Computed values

Crystal; Symmetry; Case; Method; Remark; Result
Ir; #225; C-N interstitial pair, 108-site supercell, C–N distance 4.19 Å, no shared host neighbors, C coordinated by 6 Ir and N by 4 Ir; RPBE on rescaled r²SCAN geometries; "not checked against measurements; may not be converged with the cell's size"; E_bind (> 0 attractive, < 0 repulsive) 0.047 eV
one Pd atom on a free-standing octahedral (1T) HfSe2 monolayer missing one Se atom from the upper face and a nearest Se atom from the lower face; -; -; rev-vdW-DF2 on r²SCAN+rVV10 geometries; "the same calculation in r2SCAN+rVV10 missed its lab check; the empty opening is metastable"; "E_b at the lowest-energy site, relative to the free atom (positive = bound) 5.10 eV; transition-state energy relative to the isolated atom, for passage through the sheet -4.20 eV; lowest-energy-site energy with respect to an adatom on the pristine monolayer -1.73 eV; energy change from an adatom on the pristine sheet to the transition state for crossing the sheet -0.84 eV"
one Sn atom on free-standing monolayer 1H-MoTe2 with O in place of one Te of the upper face; -; -; r²SCAN+rVV10; this method missed its lab check; "E_b at the lowest-energy site, relative to the free atom (positive = bound) 1.66 eV; transition-state energy relative to the isolated atom, for passage through the sheet 0.79 eV; relative energy of the deepest site (zero: Sn atom in its bulk) 1.73 eV; energy relative to bulk Sn at the transition state for passing through 4.18 eV; lowest-energy-site energy with respect to an adatom on the pristine monolayer -0.46 eV; energy change from an adatom on the pristine sheet to the transition state for crossing the sheet 1.99 eV"
Co adatom on freestanding h-BN monolayer with a one-ring, six-atom pore, 6 rim atoms each bonded to one H; -; -; HSE06+rVV10 on r²SCAN+rVV10 geometries; the same calculation in r2SCAN+rVV10 missed its lab check; "E_b at the lowest-energy site, relative to the free atom (positive = bound) 0.40 eV; transition-state energy relative to the isolated atom, for passage through the sheet 0.43 eV; lowest-energy-site energy with respect to an adatom on the pristine monolayer -0.13 eV; energy change from an adatom on the pristine sheet to the transition state for crossing the sheet 0.69 eV"
Cu; #225; interstitial carbon atom paired with a substitutional phosphorus atom on the copper site, 4.04 Å pair in a 108-site cell, 1 host atom common to both first shells, C–Cu coordination number 6; PBEsol on rescaled r²SCAN geometries; "not checked against measurements; may not be converged with the k-mesh"; E_bind (> 0 attractive, < 0 repulsive) -0.007 eV
one Rh atom on free-standing pristine monolayer 1T-PtS2; -; -; rev-vdW-DF2 on r²SCAN+rVV10 geometries; the same calculation in r2SCAN+rVV10 missed its lab check; E_b at the lowest-energy site, relative to the free atom (positive = bound) 3.58 eV
one Ir atom on free-standing pristine monolayer InSe; -; -; r²SCAN+rVV10; this method missed its lab check; "E_b at the lowest-energy site, relative to the free atom (positive = bound) 5.65 eV; transition-state energy relative to the isolated atom, for passage through the sheet -3.49 eV; relative energy of the deepest site (zero: Ir atom in its bulk) 1.93 eV; energy relative to bulk Ir at the transition state for passing through 4.09 eV"
one antimony atom on free-standing monolayer 1H-WSe2 with a vacancy of one tungsten and three of its selenium neighbours (cut from the upper face); -; -; r²SCAN+rVV10; this method missed its lab check; "E_b at the lowest-energy site, relative to the free atom (positive = bound) 2.72 eV; transition-state energy relative to the isolated atom, for passage through the sheet -1.52 eV; relative energy of the deepest site (zero: Sb atom in its bulk) 0.07 eV; energy relative to bulk Sb at the transition state for passing through 1.27 eV; lowest-energy-site energy with respect to an adatom on the pristine monolayer -2.47 eV; energy change from an adatom on the pristine sheet to the transition state for crossing the sheet -1.27 eV"
NiAl; #221; O_Ni–O_Ni pair (both O atoms off-center), CsCl type structure, 108-site supercell, 2.64 Å apart, on lattice sites 2.86 Å apart, sharing no host neighbours, one O beside 1 Ni and 4 Al, one O beside 4 Al; PBEsol on rescaled r²SCAN geometries; "not checked against measurements; may include binding to the vacancy beside O; the interaction reaches far, so further shells and periodic images may matter"; E_bind (> 0 attractive, < 0 repulsive) 1.196 eV
Al; #225; interstitial B paired with Cu substituting for Al, 108-atom host supercell; PBEsol on rescaled r²SCAN geometries; "not checked against measurements; takes r2SCAN's k-mesh correction, which is too large for this functional; may not be converged with the k-mesh"; E_b of the most stable configuration found (E_b > 0 for attraction) 0.059 eV
one Bi atom on free-standing monolayer h-BN with a six-atom hole (one ring); -; -; RPBE on r²SCAN+rVV10 geometries; the same calculation in r2SCAN+rVV10 missed its lab check; "E_b at the lowest-energy site, relative to the free atom (positive = bound) 3.96 eV; lowest-energy-site energy with respect to an adatom on the pristine monolayer -4.07 eV"
single Bi atom on S-deficient freestanding monolayer 1H-WS2, two neighbouring S atoms removed from the top surface; -; -; rev-vdW-DF2 on r²SCAN+rVV10 geometries; the same calculation in r2SCAN+rVV10 missed its lab check; "E_b at the lowest-energy site, relative to the free atom (positive = bound) 2.93 eV; transition-state energy relative to the isolated atom, for passage through the sheet 4.77 eV; lowest-energy-site energy with respect to an adatom on the pristine monolayer -2.61 eV; energy change from an adatom on the pristine sheet to the transition state for crossing the sheet 5.10 eV"